We ran rev-vdW-DF2 on the reaction C2H6* → 2 CH3* on Ni-terminated δ-Ni2Si(100) (axes b < a < c) (remark: this method missed its lab check) and found that its reaction barrier measured from the adsorbed reactant is 1.87 eV and its transition-state level on the energy profile, with the gas-phase reactant as zero is 1.49 eV.